Calculated properties

* β-Si3N4(0001) with 6.0 NH2 and 6.0 NH per nm², those unreacted N-H bonds that were held in place (10 per cell) around the step N-H* + HfI4 → N-HfI3* + HI, 1.5 nm² cell: finite-field PBEsol (remark: not checked against measurements; each bond is taken as a local mode) ΣI_IR of their stretches (before the step, E ∥ surface normal) 133 km/mol
* H-terminated Si(100)-(2×1) (one H per dimer atom), those unreacted Si-H bonds that were held in place (4 per cell) around the step Si-H* + Hf(OMe)4 → Si-Hf(OMe)3* + MeOH, cell area 1.2 nm²: finite-field PBEsol (remark: not checked against measurements; the product may have lower forms; each bond is taken as a local mode) combined infrared band strength of their stretches following the step, for polarisation normal to the surface 44 km/mol
* Q³ α-cristobalite SiO₂(101) surface (4.9 SiOH nm⁻²), those unreacted O-H bonds that were held in place (6 per cell) around the step O-SiH3* + H2O → O-SiH2(OH)* + H2 (earlier: SiH3(NiPr2) binds at O-H and loses NiPr2 as HNiPr2), cell area 1.6 nm²: finite-field PBEsol (remark: not checked against measurements; the product may have lower forms; each bond is taken as a local mode) combined infrared band strength of their stretches following the step, for polarisation normal to the surface 42 km/mol
* amorphous InGaZnO4 with 6.9 OH per nm², those unreacted O-H bonds that were held in place (4 per cell) around the step O-GaMe2* + H2O → O-GaMe(OH)* + CH4 (earlier: GaMe3 binds at O-H and loses Me as CH4), 1.2 nm² cell: finite-field PBEsol (remark: not checked against measurements; one small patch, and a learned potential made the glass; noisy force constants; the product may have lower forms; each bond is taken as a local mode) combined infrared band strength of their stretches following the step, for polarisation normal to the surface 38 km/mol
* H/4H-SiC(0001̄) with bilayer steps, those unreacted C-H bonds that were held in place (36 per cell) around the step SiH2(g) + H* → SiH3* (at a surface Si atom at a step's edge; with very narrow terraces), cell area 2.6 nm²: finite-field PBEsol (remark: not checked against measurements; the product may have lower forms; each bond is taken as a local mode) combined infrared band strength of their stretches following the step, for polarisation normal to the surface 25 km/mol
* TiN(111), with a full layer of NH in the places of the next N, those unreacted N-H bonds that were held in place (5 per cell) around the step N-H* + MoO2Cl2 → N-MoO2Cl* + HCl, 0.9 nm² cell: finite-field PBEsol (remark: not checked against measurements; an idealized termination; each bond is taken as a local mode) ΣI_IR of their stretches (before the step, E ∥ surface normal) 4 km/mol
* Ge(100)-(2×1), with one SH and one H on each dimer, and every SH on the same side of the row, those unreacted S-H bonds that were held in place (2 per cell) around the step S-H* + SiMe3(NMe2) → S-SiMe3* + HNMe2, 1.3 nm² cell: finite-field PBEsol (remark: not checked against measurements; the product may have lower forms; each bond is taken as a local mode) combined infrared band strength of their stretches following the step, for polarisation normal to the surface 0.0 km/mol